Computed values

Sn5Cu6 (100) surface (space group C2/c, No. 15) by r²SCAN => γ_surf 0.90 J/m^2
LuSiB (space group P-6m2, No. 187) by GGA-PBEsol => E_f -0.70 eV atom⁻¹